DFT results

## intermetallic TaVMo2 [Cmmm, No. 65]
HSE results
average volume per atom: 15 Å3/atom